Y$_2$P (yttrium phosphide) in #62
functional: r2SCAN meta-GGA
permittivity at 633 nm (ε1): 2.2
permittivity at 633 nm (ε2): 11

Ti-W-Zn compound Ti$_2$WZn in #225
functional: r2SCAN meta-GGA
permittivity at 633 nm (ε1): -4.4
permittivity at 633 nm (ε2): 26

Sr$_2$CaYTe$_4$ (strontium calcium yttrium telluride) in #10
functional: r²SCAN+rVV10
permittivity at 633 nm (ε1): 4.4
permittivity at 633 nm (ε2): 0.76

Sc2CoAl4Si2 in I4/mmm
functional: r2SCAN meta-GGA
permittivity at 633 nm (ε1): 6.7
permittivity at 633 nm (ε2): 17